crystal  space group  functional  magnetic moment per atom [μ_B/atom]
ScPt2In  Fm-3m  r2SCAN  0.00
RbNbO3  R3m  r²SCAN+rVV10  0.00
Lu2S  P-3m1  PBEsol  0.00
CuI3  R-3m  r²SCAN+D4  0.00